Calculated properties

crystal & symmetry & case & method & remark & result \\
\hline
rhombohedral ZnSc$_{2}$SiO$_{6}$ & R3 & - & HLE16 & - & average high-frequency dielectric constant 3.898; long-wavelength index of refraction (isotropic average) 1.974; extraordinary minus ordinary refractive index -0.056 \\
tetragonal BeHg$_{2}$CdTe$_{4}$ & I$\bar{4}$ & - & GGA-PBEsol & - & volume 30.7 A^3/atom \\
AlAsO4 & I41/amd & - & GGA-PBEsol & - & ω$_{max}$(Γ) of the simulation cell 914.8 cm⁻¹ \\
tetragonal Zn$_{3}$AuSr & I4mm & - & PET-OMAD-S (machine-learned potential) & - & elastic modulus C$_{44}$ 24.63 GPa; VRH Poisson's ratio 0.370; longitudinal sound speed in the polycrystalline material 3.260 km s⁻¹; transverse acoustic velocity v$_{T}$ in polycrystalline form 1.479 km s⁻¹; Debye temperature derived from elastic moduli 182.7 K \\
rhombohedral ScAs$_{3}$Se$_{6}$ & R3m & - & PET-OMAD-S+D3(BJ) (machine-learned potential) & - & ΔE$_{f}$ -0.50 eV/atom \\
hexagonal Co$_{3}$Si & P6$_{3}$/mmc & (10$\bar{1}$0) in-plane biaxial strain of +3% & rSCAN & - & density of electronic states g(E) within roughly 0.2 eV on either side of the Fermi level 1.004 states/eV per atom \\
rhombohedral InScN & R$\bar{3}$m & - & SevenNet-0 (machine-learned potential) & - & VRH shear modulus G 8.63 GPa; Young's modulus (Voigt–Reuss–Hill average) 24.15 GPa; elastic modulus C$_{11}$ 119.2 GPa; elastic modulus C$_{12}$ 92.45 GPa; elastic modulus C$_{13}$ 10.55 GPa; elastic modulus C$_{33}$ 27.91 GPa \\
tetragonal ZnPtHfSc & P4mm & - & AM05 & - & volume 17.5 A^3/atom \\
tetragonal BiCa$_{2}$Ba$_{2}$Te$_{2}$Br & I4/mmm & - & AM05 & - & ΔE$_{f}$ -1.48 eV/atom \\
trigonal Ga$_{2}$B$_{4}$As$_{3}$Sb$_{3}$ & P3m1 & - & HSE & - & volume 18.8 A^3/atom \\
trigonal ordered WTiS$_{3.5}$Se$_{0.5}$ & P3m1 & (0001) in-plane biaxial strain of -1.5% & HSE06+D3(BJ) & - & density of electronic states g(E) within roughly 0.4 eV on either side of the Fermi level 0.136 states/eV per atom; strain energy 7.205 meV per atom; mean in-plane normal stress in the tension-positive convention -4.490 GPa \\
monoclinic HgAsOSe & C2 & - & WC & - & theoretical smallest valence-to-conduction band gap at the same k-point 1.202 eV \\
triclinic RbCsHOCl & P1 & (001) in-plane biaxial strain of -0.75% & HISS & - & lowest q = 0 optical phonon frequency ν$_{opt}$ (minus sign if imaginary) 34.17 cm⁻¹ \\
orthorhombic CuIrRuNb & Pmmm & - & MACE-MPA-0 (machine-learned potential) & without LO-TO splitting & highest-frequency Γ mode without LO–TO splitting 231 cm⁻¹ \\
orthorhombic ordered Mg$_{0.25}$Zn$_{0.75}$F$_{2}$ & Immm & - & GGA-PBEsol & - & Debye temperature derived from elastic moduli 435.8 K \\
orthorhombic LuLaCsF$_{7}$ & Amm2 & - & r²SCAN & - & volume 18.9 A^3/atom \\
rhombohedral ordered Mg$_{0.6}$Hg$_{0.4}$Se & R3m & - & evGW0@r2SCAN & - & theoretical smallest valence-to-conduction band gap at the same k-point 1.432 eV \\
cubic OsSrCs$_{2}$O$_{6}$ & Fm$\bar{3}$m & - & HSE & - & theoretical band gap E$_{g}$ 2.28 eV \\
NaGaSnO4 & I-4 & - & MACE-MPA-0 (machine-learned potential) & - & lowest q = 0 optical phonon frequency ν$_{opt}$ (minus sign if imaginary) 123.9 cm⁻¹ \\
Cd2HgZn3S6 & P3m1 & -1% biaxial strain in the (10-10) plane & HSE & - & theoretical band gap E$_{g}$ 1.90 eV \\
tetragonal Al$_{2}$Ni$_{2}$CoMo & I4/mmm & - & r²SCAN & - & density of electronic states g(E) within roughly 0.4 eV on either side of the Fermi level 0.485 states/eV per atom; spin polarisation of the electronic states near the Fermi level 14.86 %; maximum atom-resolved spin moment 1.393 Bohr magnetons \\
trigonal Cd$_{5}$HgS$_{3}$Se$_{3}$ & P3m1 & - & r2SCAN+D3(BJ) & - & ΔE$_{f}$ -0.67 eV/atom \\
trigonal Cu$_{3}$Hg$_{2}$Ag & P$\bar{3}$m1 & - & r2SCAN+SOC & - & ΔE$_{f}$ 0.10 eV/atom \\
trigonal PdBaPO$_{6}$ & P312 & - & SevenNet-0 (machine-learned potential) & - & VRH shear modulus G 35.62 GPa; Young's modulus (Voigt–Reuss–Hill average) 95.04 GPa; elastic modulus C$_{11}$ 181.4 GPa; elastic modulus C$_{12}$ 110.4 GPa; elastic modulus C$_{13}$ 51.62 GPa; elastic modulus C$_{33}$ 116.7 GPa \\